DFT results

| Compound | Symmetry | System | Theory | Remark | Result |
|---|---|---|---|---|---|
| Zr3GeO8 | I-42m | - | r2SCAN (on a learned potential's structures, which DFT didn't relax again where its forces were small, with any size correction from that potential's own relaxations) | - | 3D migration barrier of interstitial H 0.999 eV |
| Ca2SiB2O7 | P-421m | - | r2SCAN meta-GGA | - | Debye velocity v_D 5.90 km s⁻¹; highest acoustic velocity v_max over all propagation directions 9.88 km s⁻¹; minimum sound velocity over all directions 4.88 km s⁻¹; polycrystalline specific acoustic impedance ρv_L 30.5 MRayl; amorphous limit of the lattice thermal conductivity at 300 K from the Cahill model 1.60 W/m·K |
| Fe3Zn2 | P-1 | - | r2SCAN meta-GGA | - | lowest E_f (antisite pair) -0.03 eV |
| Sr3TeO6 | R-3 | - | r2SCAN meta-GGA | - | shear modulus μ 37.4 GPa; Young's modulus of elasticity 99.5 GPa |
| LuNi2Si3 | I4/mmm | - | r2SCAN meta-GGA | the magnetic order is undecided | largest local moment 0.36 Bohr magnetons; saturation magnetisation μ_0M_s 0.00 T; magnitude of the spin polarisation of the Fermi-level density of states 0.00 %; ferromagnetic stabilization energy relative to the lowest competing magnetic order -1 meV per magnetic atom |
| SrLu2Se4 | Pnma | - | r2SCAN meta-GGA | - | ΔH_f -2.2 eV/atom |
| (0001)-oriented ZrNI surface | R-3m | - | HSE06, as a correction to r2SCAN+rVV10 | - | ionisation potential at the HSE06 level 5.64 eV; E_vac − E_C (HSE06) 4.20 eV |
| Ho2NiIn | P4/mmm | - | r2SCAN meta-GGA | - | average volume per atom 22 Å3/atom |
| Ca2AgInTe4 | I-42m | (100) surface | r2SCAN+rVV10 | - | surface energy σ 0.4 J m-2 |
| (11-22)-oriented CaSnTeO6 surface | P312 | - | r2SCAN+rVV10 | - | surface energy σ 1.3 J m-2 |
| Ti2ZnAl3 | Cmmm | - | r2SCAN meta-GGA | - | magnetic moment 0.0 μ_B/atom |
| (102)-oriented Na3LiWO5 surface | P-1 | - | r2SCAN meta-GGA | - | surface energy σ 0.6 J m-2 |